First-principles data

1. CuZn2 (space group C2/m): DFT (r2SCAN) unscreened intraband plasma energy 8.96 eV, minimum unscreened plasma energy over polarizations 8.55 eV, lowest plasmon energy 12.26 eV, plasmonic figure of merit −ε′/ε″ at 633 nm 1.0, opaque-surface solar absorptance α_sol 22 %, T_vis of a 10 nm film 34 %
2. ZrNbAlC (space group P63mc): DFT (r2SCAN) unscreened intraband plasma energy 3.66 eV, minimum unscreened plasma energy over polarizations 3.52 eV, lowest plasmon energy 18.03 eV, opaque-surface solar absorptance α_sol 49 %, T_vis of a 10 nm film 27 %, hyperbolic bandwidth 0.00 eV
3. YNi3P2 (space group C2/m): DFT (r2SCAN) unscreened intraband plasma energy 3.24 eV, minimum unscreened plasma energy over polarizations 2.81 eV, lowest plasmon energy 18.66 eV, opaque-surface solar absorptance α_sol 46 %, T_vis of a 10 nm film 34 %, hyperbolic bandwidth 0.00 eV
4. Y4CoB14 (space group P4/mnc): DFT (r2SCAN) unscreened intraband plasma energy 2.73 eV, minimum unscreened plasma energy over polarizations 2.59 eV, lowest plasmon energy 18.95 eV, opaque-surface solar absorptance α_sol 52 %, T_vis of a 10 nm film 38 %, hyperbolic bandwidth 0.00 eV
5. Y3W2N6 (space group I4/mmm): DFT (r2SCAN) unscreened intraband plasma energy 3.66 eV, minimum unscreened plasma energy over polarizations 1.53 eV, lowest plasmon energy 1.76 eV, transparency window width above the plasmon energy 0.00 eV, opaque-surface solar absorptance α_sol 58 %, T_vis of a 10 nm film 68 %
6. LaNi2Al (space group Pmmn): DFT (r2SCAN) unscreened intraband plasma energy 3.39 eV, minimum unscreened plasma energy over polarizations 2.22 eV, lowest plasmon energy 12.44 eV, plasmonic figure of merit −ε′/ε″ at 633 nm 0.28, opaque-surface solar absorptance α_sol 39 %, T_vis of a 10 nm film 29 %
7. SrNi2As2 (space group P4/nmm): DFT (r2SCAN) unscreened intraband plasma energy 3.94 eV, minimum unscreened plasma energy over polarizations 2.45 eV, lowest plasmon energy 15.63 eV, plasmonic figure of merit −ε′/ε″ at 633 nm 0.45, opaque-surface solar absorptance α_sol 43 %, T_vis of a 10 nm film 49 %
8. Y2RhAl3 (space group P63/mmc): DFT (r2SCAN) unscreened intraband plasma energy 2.60 eV, minimum unscreened plasma energy over polarizations 2.17 eV, lowest plasmon energy 15.33 eV, opaque-surface solar absorptance α_sol 46 %, T_vis of a 10 nm film 23 %, hyperbolic bandwidth 0.00 eV
9. ordered Hf0.75Ti0.25Sb0.5As0.5 (space group P3m1): DFT (r2SCAN) unscreened intraband plasma energy 2.33 eV, minimum unscreened plasma energy over polarizations 1.88 eV, lowest plasmon energy 18.64 eV, opaque-surface solar absorptance α_sol 48 %, T_vis of a 10 nm film 26 %, hyperbolic bandwidth 0.00 eV
10. Zr4AlGeC2 (space group P-6m2): DFT (r2SCAN) unscreened intraband plasma energy 3.91 eV, minimum unscreened plasma energy over polarizations 2.93 eV, lowest plasmon energy 17.81 eV, opaque-surface solar absorptance α_sol 47 %, T_vis of a 10 nm film 30 %, hyperbolic bandwidth 0.00 eV
11. Y2HfPt3Si4 (space group P-4m2): DFT (r2SCAN) unscreened intraband plasma energy 3.37 eV, minimum unscreened plasma energy over polarizations 1.44 eV, lowest plasmon energy 17.73 eV, opaque-surface solar absorptance α_sol 47 %, T_vis of a 10 nm film 26 %, hyperbolic bandwidth 0.00 eV
12. MgHf5Ru6 (space group Immm): DFT (r2SCAN) unscreened intraband plasma energy 4.85 eV, minimum unscreened plasma energy over polarizations 4.62 eV, lowest plasmon energy 13.05 eV, opaque-surface solar absorptance α_sol 48 %, T_vis of a 10 nm film 24 %, hyperbolic bandwidth 0.00 eV
13. Rh3Zn2Si2 (space group R-3m): DFT (r2SCAN) unscreened intraband plasma energy 5.60 eV, minimum unscreened plasma energy over polarizations 4.37 eV, lowest plasmon energy 19.88 eV, opaque-surface solar absorptance α_sol 41 %, T_vis of a 10 nm film 25 %, hyperbolic bandwidth 0.00 eV
14. Heusler UNi2In: DFT (r2SCAN) unscreened intraband plasma energy 3.13 eV, lowest plasmon energy 14.33 eV, plasmonic figure of merit −ε′/ε″ at 633 nm 0.01, opaque-surface solar absorptance α_sol 41 %, T_vis of a 10 nm film 25 %, absorptive part ε2 of the interband dielectric function averaged from 800 to 2500 nm 45
15. TiPd3In (space group C2/m): DFT (r2SCAN) unscreened intraband plasma energy 3.06 eV, minimum unscreened plasma energy over polarizations 2.54 eV, lowest plasmon energy 10.47 eV, plasmonic figure of merit −ε′/ε″ at 633 nm 0.01, opaque-surface solar absorptance α_sol 41 %, T_vis of a 10 nm film 18 %
16. CaMg3Zn (space group P21/m): DFT (r2SCAN) unscreened intraband plasma energy 4.89 eV, minimum unscreened plasma energy over polarizations 4.05 eV, lowest plasmon energy 10.87 eV, plasmonic figure of merit −ε′/ε″ at 633 nm 1.1, opaque-surface solar absorptance α_sol 22 %, T_vis of a 10 nm film 27 %
17. La4Pd12Cu (space group Im-3m): DFT (r2SCAN) unscreened intraband plasma energy 3.69 eV, lowest plasmon energy 9.88 eV, opaque-surface solar absorptance α_sol 52 %, T_vis of a 10 nm film 22 %, absorptive part ε2 of the interband dielectric function averaged from 800 to 2500 nm 12
18. ScNi4Rh (space group F-43m): DFT (r2SCAN) unscreened intraband plasma energy 3.19 eV, lowest plasmon energy 9.31 eV, plasmonic figure of merit −ε′/ε″ at 633 nm 0.24, opaque-surface solar absorptance α_sol 36 %, T_vis of a 10 nm film 19 %, absorptive part ε2 of the interband dielectric function averaged from 800 to 2500 nm 58
19. IrPd2Ga8 (space group C2/m): DFT (r2SCAN) unscreened intraband plasma energy 4.90 eV, minimum unscreened plasma energy over polarizations 4.01 eV, lowest plasmon energy 15.10 eV, plasmonic figure of merit −ε′/ε″ at 633 nm 0.27, opaque-surface solar absorptance α_sol 36 %, T_vis of a 10 nm film 22 %
20. CaCu2Sb2 (space group P4/nmm): DFT (r2SCAN) unscreened intraband plasma energy 4.83 eV, minimum unscreened plasma energy over polarizations 2.02 eV, lowest plasmon energy 13.90 eV, opaque-surface solar absorptance α_sol 48 %, T_vis of a 10 nm film 26 %, hyperbolic bandwidth 0.68 eV
21. Mg4Rh2PdAu (space group R-3m): DFT (r2SCAN) unscreened intraband plasma energy 5.29 eV, lowest plasmon energy 14.86 eV, plasmonic figure of merit −ε′/ε″ at 633 nm 0.52, opaque-surface solar absorptance α_sol 35 %, T_vis of a 10 nm film 32 %, hyperbolic bandwidth 0.00 eV
22. Ag8Ge (space group I4/mmm): DFT (r2SCAN) unscreened intraband plasma energy 6.03 eV, minimum unscreened plasma energy over polarizations 5.77 eV, plasmonic figure of merit −ε′/ε″ at 633 nm 1.9, opaque-surface solar absorptance α_sol 19 %, T_vis of a 10 nm film 34 %, hyperbolic bandwidth 0.00 eV
23. ZrV3C (space group Pnma): DFT (r2SCAN) unscreened intraband plasma energy 3.01 eV, minimum unscreened plasma energy over polarizations 1.98 eV, lowest plasmon energy 20.11 eV, opaque-surface solar absorptance α_sol 42 %, T_vis of a 10 nm film 20 %, hyperbolic bandwidth 0.00 eV
24. YAgGa6 (space group P4/mmm): DFT (r2SCAN) unscreened intraband plasma energy 4.53 eV, minimum unscreened plasma energy over polarizations 3.55 eV, lowest plasmon energy 13.43 eV, plasmonic figure of merit −ε′/ε″ at 633 nm 0.08, opaque-surface solar absorptance α_sol 32 %, T_vis of a 10 nm film 15 %
25. VNiPt (space group Pmmn): DFT (r2SCAN) unscreened intraband plasma energy 4.91 eV, minimum unscreened plasma energy over polarizations 1.96 eV, lowest plasmon energy 12.98 eV, opaque-surface solar absorptance α_sol 37 %, T_vis of a 10 nm film 10 %, hyperbolic bandwidth 0.00 eV
26. Zr3Pt2AuZn3 (space group P-62m): DFT (r2SCAN) unscreened intraband plasma energy 3.49 eV, minimum unscreened plasma energy over polarizations 2.21 eV, lowest plasmon energy 13.51 eV, opaque-surface solar absorptance α_sol 42 %, T_vis of a 10 nm film 18 %, hyperbolic bandwidth 0.00 eV
27. Y2ScRhAl3Si2 (space group Amm2): DFT (r2SCAN) unscreened intraband plasma energy 2.75 eV, minimum unscreened plasma energy over polarizations 2.62 eV, lowest plasmon energy 15.59 eV, opaque-surface solar absorptance α_sol 51 %, T_vis of a 10 nm film 23 %, hyperbolic bandwidth 0.00 eV
28. LaSc2Al (space group P4/mmm): DFT (r2SCAN) unscreened intraband plasma energy 3.21 eV, lowest plasmon energy 12.29 eV, plasmonic figure of merit −ε′/ε″ at 633 nm 0.30, opaque-surface solar absorptance α_sol 36 %, T_vis of a 10 nm film 20 %, absorptive part ε2 of the interband dielectric function averaged from 800 to 2500 nm 46
29. MgPt2 (space group I41/amd): DFT (r2SCAN) unscreened intraband plasma energy 4.48 eV, minimum unscreened plasma energy over polarizations 3.68 eV, lowest plasmon energy 19.17 eV, plasmonic figure of merit −ε′/ε″ at 633 nm 0.53, opaque-surface solar absorptance α_sol 33 %, T_vis of a 10 nm film 22 %
30. Ca2RhPdP2 (space group Pmc21): DFT (r2SCAN) unscreened intraband plasma energy 2.63 eV, minimum unscreened plasma energy over polarizations 2.18 eV, lowest plasmon energy 15.56 eV, opaque-surface solar absorptance α_sol 56 %, T_vis of a 10 nm film 31 %, hyperbolic bandwidth 0.00 eV
31. Np3Se4 (space group I-43d): DFT (r2SCAN) unscreened intraband plasma energy 1.08 eV, lowest plasmon energy 16.48 eV, opaque-surface solar absorptance α_sol 70 %, T_vis of a 10 nm film 57 %, absorptive part ε2 of the interband dielectric function averaged from 800 to 2500 nm 7.9
32. Y3Zn4Ga2 (space group C2/m): DFT (r2SCAN) unscreened intraband plasma energy 4.44 eV, minimum unscreened plasma energy over polarizations 4.13 eV, lowest plasmon energy 13.84 eV, plasmonic figure of merit −ε′/ε″ at 633 nm 0.48, opaque-surface solar absorptance α_sol 43 %, T_vis of a 10 nm film 43 %